First-principles data

O vacancy with added H near the interface of SiO2 on the polar faces of GaN, 0.7 Å into the amorphous SiO2 from interface 1, the Ga face, (0001), of GaN against SiO2
functional: r2SCAN meta-GGA
remark: one site in one model; includes a wider rearrangement of the stack; not checked against measurements
binding energy (positive if bound) relative to interstitial H 3.9 Å into the amorphous SiO2 (Fermi level at the CBM of GaN): 0.86 eV

beta-MoGe2 (I4/mmm), r2SCAN structure
functional: r2SCAN meta-GGA
product ρλ of resistivity and mean free path (constant mean free path, along a): 65.0 ×10⁻¹⁶ Ω m²
product ρλ of resistivity and mean free path (constant mean free path, along c): 43.6 ×10⁻¹⁶ Ω m²
product ρλ of resistivity and mean free path (constant mean free path, from the conductivity's mean over directions): 55.9 ×10⁻¹⁶ Ω m²

otherwise Cl-terminated Si(001)-(2×1), reaction H2Se(g) → SeH* + H* (dissociative adsorption) at the two atoms of one dimer (bare Si and bare Si), 2.36 nm² cell
functional: r²SCAN+rVV10
remark: this method missed its lab check on barriers
activation barrier (from the adsorbed state): 0.15 eV
transition-state energy (relative to the separated reactants): -1.05 eV
reverse barrier: 1.86 eV

H loss from cyclo[CCCH₂CH₂CCHCH₂CH]* to the surface, giving cyclo[CCCH₂CH₂CCCH₂CH]* + H*, on Ru(0001)
functional: rev-vdW-DF2
remark: this method missed its lab check
activation barrier from the adsorbed reactant: 0.26 eV

amorphous form of In₂O₃, In atom (neighbours O at 2.04, 2.05, 2.07 and 2.14 Å; nearest metal In at 3.38 Å; 2.38 Å from the defect) at an O vacancy (charge +1; the missing O was bonded to 4 In; nearest metals In at 2.0 Å, In at 2.3 Å, In at 2.4 Å, In at 2.8 Å and In at 4.0 Å)
functional: LAK on r²SCAN geometries
remark: not checked against measurements; a learned potential made the glass; it may ionize in a larger cell; the isotropic part lacks core polarization; this form is never the stable one in HSE06
isotropic ¹¹⁵In hyperfine coupling: 51.0 MHz
principal ¹¹⁵In hyperfine value (smallest in size): 46.0 MHz
principal ¹¹⁵In hyperfine value (middle in size): 47.0 MHz
principal ¹¹⁵In hyperfine value (largest in size): 62.0 MHz

indium gallium zinc oxide (R3m), Au dopant on a Zn site (Au_Zn)
functional: DD-RSH-CAM
remark: a charge may not be stable; a further charge may be stable; this method missed its lab check
highest stable charge: 2 e

surface reaction cyclo[CH(SiCl₃)CHCHCHCH]* → (C5H5)* + SiCl₃* over the Co/Si-terminated (100) plane of CoSi
functional: harmonic transition-state theory on rev-vdW-DF2
remark: this method missed its lab check on barriers
log10 of the forward rate constant in s⁻¹ (200 °C): 0.5
log10 of the forward rate constant in s⁻¹ (300 °C): 2.7
log10 of the forward rate constant in s⁻¹ (400 °C): 4.2
log10 of the backward rate constant in s⁻¹ (300 °C, per site at unit coverages): -5.8
log10 of the reaction probability per collision from the gas (300 °C): -2.5

an O vacancy in amorphous In-Ga-Zn oxide (In:Ga:Zn = 4:2:3), mean over sites, Fermi level at the conduction band minimum, against ½O2
functional: r2SCAN meta-GGA
remark: a learned potential made the glass; not checked against measurements; some of its traps are shallow in r2SCAN, and may ionise in a larger cell
formation energy (charge 0): 3.64 eV

baddeleyite (zirconium dioxide), Zr vacancy defect (Vac_Zr), net spin 1 μB at charge -1 and 0 μB at charge -2, in a metastable form at charge -1
functional: DD-r²SCAN + one-dimensional multiphonon theory with HSE06 coupling
remark: one charge is never the lowest (negative U); the host also self-traps holes; from an extrapolated curve; near or past the s-wave limit, so it only shows fast capture; such values missed their lab check badly, and real capture can be far faster
direct multiphonon capture cross-section at 300 K (hole capture at charge -2): 2e-15 cm²

gaseous SiMeCl3, name: trichloro(methyl)silane
functional: PBE0-D3(BJ)//ωB97X-D3(BJ)
remark: this method's mean absolute error is over its lab check's limit
adiabatic electron affinity: 0.35 eV

fluorine-functionalized amorphous Al₂O₃ at a coverage of 7.2 F/nm², MoF6 adsorbed, 1.11 nm² cell, gas at 10 Pa
functional: transition-state theory on rev-vdW-DF2//r²SCAN+rVV10
remark: not checked against measurements; a lower, reacted state exists; includes a rearrangement of the surface; one patch of a glass that a learned potential made; the slab has a lower form
log10 of the equilibrium fractional coverage by the intact molecule, ignoring reactions (250 °C): 0.0

amorphous In-Ga-Zn oxide (In:Ga:Zn = 1:1:2), O atom (bonded to 1 Ga and 2 Zn; 3.81 Å from the defect) at an O vacancy holding two H (charge 0; as two H on metals; the missing O was bonded to 2 In and 2 Zn; nearest metals Zn at 2.1 Å, Zn at 2.2 Å, In at 2.2 Å, In at 2.5 Å and Zn at 3.5 Å)
functional: r2SCAN meta-GGA
remark: such values missed their lab check; a learned potential made the glass
quadrupole coupling C_Q of ¹⁷O: 4.44 MHz
field-gradient asymmetry η: 0.84